Compound	Case	Method	Remark	Result
hydroxylated monoclinic HfO2(001), with 7.6 bridging OH per nm²	N atom (in C9H24HfN3; bonded to 2 C and Hf; one of 2 alike) of the adsorbed product of the step O-H* + Hf(NEtMe)4 → O-Hf(NEtMe)3* + HNEtMe, coverage 0.95 per nm²	HSE06 ΔSCF on r2SCAN+rVV10 geometries	its lab check passed, but had no case like this; the product may have lower forms	core-level N 1s binding energy (from the vacuum level of the adsorbate-free surface, calibrated to one measured line) 402.37 eV
bare AlN(10-10)	-	PBEsol ΔSCF on r2SCAN+rVV10 geometries	its lab check passed, but had no case like this	core-level N 1s binding energy (interior line, about 4 Å deep, from the vacuum level, calibrated to one measured line) 401.35 eV
low-cristobalite SiO2 (101) facet terminated by single silanols at 4.9/nm²	N atom (in C6H19AlN3; bonded to H, 2 C and Al; donating an H bond to O) of reacted Al(NMe2)3 (turned into C6H19AlN3 (with H from the slab, on O)), coverage 0.61 per nm²	PBEsol ΔSCF on r2SCAN+rVV10 geometries	its lab check passed, but had no case like this; other products may be lower	core-level N 1s binding energy (from the vacuum level of the adsorbate-free surface, calibrated to one measured line) 406.40 eV
β-Si3N4(0001) termination carrying 6.0 NH2 + 6.0 NH per nm²	surface N atom (bonded to 2 H and N; 0.6 Å below the adsorbate-free surface's top heavy atom) beside reacted XeF2 (split into Xe (with no bond to the surface), F (with no bond to the surface) and F (on Si)), coverage 0.67 per nm²	HSE06 ΔSCF on r2SCAN+rVV10 geometries	its lab check passed, but had no case like this; other products may be lower	core-level N 1s binding energy (from the vacuum level of the adsorbate-free surface, calibrated to one measured line) 404.49 eV; core-level N 1s binding-energy shift (relative to the substrate's own line) 4.06 eV
bare NiAl(110) surface	N atom (bonded to 2 C and Hf, and to Al of the surface) of intact adsorbed HfCp(NMe2)3, coverage 1.08 per nm²	r2SCAN ΔSCF on r2SCAN+rVV10 geometries	its lab check passed, but had no case like this; the hole is probably overscreened in this small cell	core-level N 1s binding energy (from the Fermi level, calibrated to one measured line) 398.83 eV
gaseous pyrrole	N atom (bonded to H and 2 C), isolated molecule	HSE06 ΔSCF on r2SCAN+rVV10 geometries	-	core-level N 1s binding energy (from the vacuum level, calibrated to one measured line) 406.18 eV; core-level N 1s binding-energy shift (relative to N bonded to 3 H in gaseous NH3) 0.66 eV
Ru(0001)-p(2×2)-O (θ = 1/4, hcp sites)	N atom (bonded to 2 C, and to Ru of the surface) of intact adsorbed imidazole, coverage 0.99 per nm²	RPBE ΔSCF on r2SCAN+rVV10 geometries	its lab check passed, but had no case like this	core-level N 1s binding energy (from the Fermi level, calibrated to one measured line) 399.45 eV
TiN(001)/amorphous HfO2/TiN(001) with an excess of 5.2 O atoms nm⁻²	N atom (bonded to 6 Ti at 2.10 to 2.12 Å; 4.3 Å into the electrode from the electrode's outer plane) in a stack	PBEsol ΔSCF on r2SCAN geometries	atoms' shifts narrowly missed their lab check; one small model of the interface; the stack has a lower, rebuilt form	core-level N 1s binding energy (from the Fermi level, calibrated to one measured line) 397.49 eV; core-level N 1s binding-energy shift (relative to the mean line inside the electrode) -0.01 eV; initial-state part of the N 1s shift (relative to the mean line inside the electrode) -0.01 eV; final-state (screening) part of the N 1s shift (relative to the mean line inside the electrode) 0.00 eV